crystal, case, theory, remark, result
"Si0.5Ge0.5(100), with OH on each dimer's Si and H on its Ge, on alternate sides of the row", "C atom (in C2H5; bonded to 3 H and C) of reacted AlEt3 (split into C4H11AlO (with OH from the slab, with no bond to the surface) and C2H5 (on Si)), coverage 0.82 per nm²", HSE06 ΔSCF on r2SCAN+rVV10 geometries, "its lab check passed, but had no case like this; one random arrangement of the alloy; other products may be lower", "C 1s core ionization energy (relative to the vacuum level of the surface with no adsorbate, calibrated using one experimental peak) 289.17 eV"
the reaction HfNBr3* → HfBr3* + N* on Hf/N-terminated HfN(100), -, harmonic transition-state theory on RPBE//rev-vdW-DF2, "no saddle, and the path may rise further", "log10 of the rate constant of the forward reaction in s⁻¹ at 200 °C -19.0; log10 of the rate constant of the forward reaction in s⁻¹ at 300 °C -13.5; log10 of the rate constant of the forward reaction in s⁻¹ at 400 °C -9.6; log10 of the reverse rate coefficient in s⁻¹ per surface site at 300 °C, for unit coverages of the reacting species 10.7"